{"compound": "amorphous SiO2 with 4.1 OH per nm²", "system": "band of the antisymmetric C-H stretch of CH3 bonded to N (mixed with the symmetric C-H stretch of CH3 bonded to C; antisymmetric C-H stretch of CH2 bonded to C and N; the lower in wavenumber of 2 such; one mode per cell) at the reacting site after the step (O)2Hf(NEtMe)2* + H2O → (O)2Hf(NEtMe)(OH)* + HNEtMe (earlier: Hf(NEtMe)4 binds at O-H and loses NEtMe as HNEtMe, then the grafted group loses NEtMe as HNEtMe to another O-H), 1.5 nm² cell", "method": "r2SCAN+rVV10", "remark": "one small patch, and a learned potential made the glass; the product may have lower forms", "bond length averaged over the stretching bonds [Å]": 1.098, "Cartesian force constant of the bonded pair projected onto the bond axis [eV/Å²]": 28.1, "proportion of the band due to the named motion [%]": 43}